[DFT-r2SCAN] V3Mo (space group Fm-3m, #225): a-axis length = 6.039 Å
[DFT-r2SCAN] ZrSnSe2S2 (space group P-4, #81): a-axis length = 5.940 Å, unit-cell parameter c = 10.65 Å
[DFT-r2SCAN] Zr2Pt2GaBi (space group I-42d, #122), Ga-site Zn (Zn_Ga), 1/4 substitution: a-axis length = 6.360 Å, unit-cell parameter c = 12.69 Å, mean distance between the dopant and its 4 nearest neighbours = 2.722 Å, per-atom volume change ΔV/V0 = 0.203 %
[r²SCAN+D3(BJ)] Hf3ZrSSe7 (space group P3m1, #156), Se-site Te (Te_Se) (site 7 of 7), 1/21 substitution: a-axis length = 3.753 Å, unit-cell parameter c = 24.79 Å, mean distance between the dopant and its 3 nearest neighbours = 2.869 Å, per-atom volume change ΔV/V0 = 1.103 %
[DFT-PBEsol] MgGa12 (space group Im-3): a-axis length = 7.743 Å, density ρ = 6.160 g cm⁻³, average nearest-neighbor distance ⟨dNN⟩ = 2.809 Å, shortest interatomic distance = 2.805 Å
[DFT-r2SCAN] NiAs-type SnCu (space group P63/mmc, #194), Sn-site Ag (Ag_Sn), 1/16 substitution: a-axis length = 4.113 Å, unit-cell parameter c = 5.025 Å, mean distance between the dopant and its 6 nearest neighbours = 2.707 Å, per-atom volume change ΔV/V0 = -1.000 %
[DFT-r2SCAN] SrRhAuGa2 (space group Cmme), Co substituting for Rh, 1 in 6: a-axis length = 6.185 Å, unit cell dimension b = 6.201 Å, unit-cell parameter c = 10.44 Å, mean distance between the dopant and its 4 nearest neighbours = 2.400 Å, per-atom volume change ΔV/V0 = -0.632 %
[DFT-r2SCAN] Y3Ag2Si4 (space group C2/m, #12): a-axis length = 10.75 Å, unit cell dimension b = 4.227 Å, unit-cell parameter c = 8.218 Å